| compound | symmetry | case | theory | remark | result |
|---|---|---|---|---|---|
| V2NbFe | Fm-3m | - | DFT (PBEsol) | - | elastic stiffness constant C44 71.44 GPa; Poisson's ratio (Voigt–Reuss–Hill average) 0.315; longitudinal wave velocity of the polycrystalline aggregate 6.545 km/s; aggregate shear-wave velocity VS 3.405 km/s; Debye temperature ΘD from the average sound velocity 481.4 K |
| Hg4ZnS3Se2 | R3m | - | PET-OMAD-S (machine-learned potential) | - | elastic stiffness constant C44 14.18 GPa; Poisson's ratio (Voigt–Reuss–Hill average) 0.368; longitudinal wave velocity of the polycrystalline aggregate 3.271 km/s; aggregate shear-wave velocity VS 1.495 km/s; Debye temperature ΘD from the average sound velocity 170.8 K |
| MgCdPb2N4 | I-4 | - | SevenNet-l3i5 (machine-learned potential) | - | elastic stiffness constant C44 47.81 GPa; Poisson's ratio (Voigt–Reuss–Hill average) 0.353; longitudinal wave velocity of the polycrystalline aggregate 4.364 km/s; aggregate shear-wave velocity VS 2.082 km/s; Debye temperature ΘD from the average sound velocity 273.4 K |
| LaMn2AlGaC | P4mm | - | DFT (r2SCAN) | doubtful | elastic stiffness constant C44 87.27 GPa; Poisson's ratio (Voigt–Reuss–Hill average) 0.218; longitudinal wave velocity of the polycrystalline aggregate 5.841 km/s; aggregate shear-wave velocity VS 3.508 km/s; Debye temperature ΘD from the average sound velocity 456.2 K |
| CdCN2 | I-4m2 | - | DFT-LDA | - | elastic stiffness constant C44 6.14 GPa |
| Sc4GaN5 | I4/m | - | PET-OMat-S (machine-learned potential) | - | elastic stiffness constant C44 147.6 GPa; Poisson's ratio (Voigt–Reuss–Hill average) 0.229; longitudinal wave velocity of the polycrystalline aggregate 8.739 km/s; aggregate shear-wave velocity VS 5.181 km/s; Debye temperature ΘD from the average sound velocity 762.2 K |
| YScCTe | P-3m1 | - | PET-MAD-S 1.6 (machine-learned potential) | - | elastic stiffness constant C44 75.93 GPa; Poisson's ratio (Voigt–Reuss–Hill average) 0.191; longitudinal wave velocity of the polycrystalline aggregate 5.702 km/s; aggregate shear-wave velocity VS 3.524 km/s; Debye temperature ΘD from the average sound velocity 424.9 K |
| ZrNiAs | P6_3/mmc | - | PET-OMat-S (machine-learned potential) | - | elastic stiffness constant C44 85.37 GPa; Poisson's ratio (Voigt–Reuss–Hill average) 0.289; longitudinal wave velocity of the polycrystalline aggregate 5.713 km/s; aggregate shear-wave velocity VS 3.111 km/s; Debye temperature ΘD from the average sound velocity 408.7 K |
| Ni2SnSb | P-6m2 | - | PET-OMat-S (machine-learned potential) | - | elastic stiffness constant C44 69.44 GPa; Poisson's ratio (Voigt–Reuss–Hill average) 0.322; longitudinal wave velocity of the polycrystalline aggregate 4.512 km/s; aggregate shear-wave velocity VS 2.314 km/s; Debye temperature ΘD from the average sound velocity 298.1 K |
| BaLaPd2Sb2 | P-3m1 | - | PET-OMat-S (machine-learned potential) | - | elastic stiffness constant C44 21.01 GPa; Poisson's ratio (Voigt–Reuss–Hill average) 0.352; longitudinal wave velocity of the polycrystalline aggregate 3.515 km/s; aggregate shear-wave velocity VS 1.679 km/s; Debye temperature ΘD from the average sound velocity 184.5 K |
| YScN2 | P3m1 | - | PET-OMat-S (machine-learned potential) | - | elastic stiffness constant C44 125.7 GPa; Poisson's ratio (Voigt–Reuss–Hill average) 0.202; longitudinal wave velocity of the polycrystalline aggregate 8.145 km/s; aggregate shear-wave velocity VS 4.979 km/s; Debye temperature ΘD from the average sound velocity 694.1 K |
| BaSn2Te3 | P-3m1 | - | MACE-MPA-0 (machine-learned potential) | - | elastic stiffness constant C44 28.55 GPa; Poisson's ratio (Voigt–Reuss–Hill average) 0.269; longitudinal wave velocity of the polycrystalline aggregate 3.188 km/s; aggregate shear-wave velocity VS 1.793 km/s; Debye temperature ΘD from the average sound velocity 179.0 K |
| SrSn2Bi | P4/mmm | - | PET-MAD-S 1.6 (machine-learned potential) | - | elastic stiffness constant C44 18.56 GPa; Poisson's ratio (Voigt–Reuss–Hill average) 0.330; longitudinal wave velocity of the polycrystalline aggregate 2.904 km/s; aggregate shear-wave velocity VS 1.461 km/s; Debye temperature ΘD from the average sound velocity 157.4 K |
| Ga2Al3As4Sb | R3m | - | PET-OMat-S (machine-learned potential) | - | elastic stiffness constant C44 31.72 GPa; Poisson's ratio (Voigt–Reuss–Hill average) 0.249; empirically predicted hardness HV 5.331 GPa; longitudinal wave velocity of the polycrystalline aggregate 4.976 km/s; aggregate shear-wave velocity VS 2.875 km/s; Debye temperature ΘD from the average sound velocity 325.2 K |
| Sc4PdAg3 | P4/mmm | - | MACE-MPA-0 (machine-learned potential) | - | elastic stiffness constant C44 38.60 GPa; Poisson's ratio (Voigt–Reuss–Hill average) 0.319; longitudinal wave velocity of the polycrystalline aggregate 4.264 km/s; aggregate shear-wave velocity VS 2.201 km/s; Debye temperature ΘD from the average sound velocity 270.9 K |
| MgHf2C | P63/mmc | - | MACE-MPA-0 (machine-learned potential) | - | elastic stiffness constant C44 28.37 GPa; Poisson's ratio (Voigt–Reuss–Hill average) 0.307 |
| NaIrS2 | R-3m | - | MACE-MPA-0+D3(BJ) (machine-learned potential) | - | elastic stiffness constant C44 35.69 GPa; Poisson's ratio (Voigt–Reuss–Hill average) 0.262; longitudinal wave velocity of the polycrystalline aggregate 4.519 km/s; aggregate shear-wave velocity VS 2.564 km/s; Debye temperature ΘD from the average sound velocity 330.0 K |
| TiCuAl2 | P4/mmm | - | PET-OMat-S (machine-learned potential) | - | elastic stiffness constant C44 89.55 GPa; Poisson's ratio (Voigt–Reuss–Hill average) 0.243; longitudinal wave velocity of the polycrystalline aggregate 6.676 km/s; aggregate shear-wave velocity VS 3.888 km/s; Debye temperature ΘD from the average sound velocity 524.1 K |
| Cd2Hg3S2Te3 | R3m | - | PET-OMAD-S+D3(BJ) (machine-learned potential) | - | elastic stiffness constant C44 9.70 GPa; Poisson's ratio (Voigt–Reuss–Hill average) 0.392; longitudinal wave velocity of the polycrystalline aggregate 3.022 km/s; aggregate shear-wave velocity VS 1.275 km/s; Debye temperature ΘD from the average sound velocity 139.1 K |
| MgSnAsSb | R3m | - | DFT (PBEsol) | - | elastic stiffness constant C44 10.48 GPa; Poisson's ratio (Voigt–Reuss–Hill average) 0.321; longitudinal wave velocity of the polycrystalline aggregate 3.625 km/s; aggregate shear-wave velocity VS 1.860 km/s; Debye temperature ΘD from the average sound velocity 198.6 K |
| LuSc3GaN5 | R3m | - | PET-OMat-S (machine-learned potential) | - | elastic stiffness constant C44 86.75 GPa; Poisson's ratio (Voigt–Reuss–Hill average) 0.270; longitudinal wave velocity of the polycrystalline aggregate 7.083 km/s; aggregate shear-wave velocity VS 3.979 km/s; Debye temperature ΘD from the average sound velocity 583.0 K |
| InScO3 | P6_3/mmc | in the unit cell of InGaO3 | PET-OMAD-S (machine-learned potential) | - | elastic stiffness constant C44 64.24 GPa; Poisson's ratio (Voigt–Reuss–Hill average) 0.378; longitudinal wave velocity of the polycrystalline aggregate 7.429 km/s; aggregate shear-wave velocity VS 3.289 km/s; Debye temperature ΘD from the average sound velocity 488.5 K |
| HfV2N | P4/nmm | - | PET-OMat-S (machine-learned potential) | - | elastic stiffness constant C44 52.96 GPa; Poisson's ratio (Voigt–Reuss–Hill average) 0.321; longitudinal wave velocity of the polycrystalline aggregate 5.713 km/s; aggregate shear-wave velocity VS 2.931 km/s; Debye temperature ΘD from the average sound velocity 416.9 K |
| Ga4PAs2Sb | I-4 | - | GFN1-xTB (tight binding) | - | elastic stiffness constant C44 37.23 GPa; Poisson's ratio (Voigt–Reuss–Hill average) 0.289; empirically predicted hardness HV 4.413 GPa; longitudinal wave velocity of the polycrystalline aggregate 4.495 km/s; aggregate shear-wave velocity VS 2.448 km/s; Debye temperature ΘD from the average sound velocity 278.9 K |